Computed values

[r2SCAN+D3(BJ)] ScTeS₂ [P2₁/m]: excess enthalpy over a mechanical mixture of Cmcm ScTe₃ and Cmcm ScS₃ = -86.32 meV atom⁻¹